Computed values

- In-Zn-O in the amorphous phase (In:Zn at. ratio 1:5), Zn atom (bonded to 4 O at 1.93 to 2.04 Å), defect-free quenched configuration #5: LAK on r2SCAN geometries (remark: such values missed their lab check; a learned potential made the glass) quadrupole coupling C_Q of ⁶⁷Zn 29.1 MHz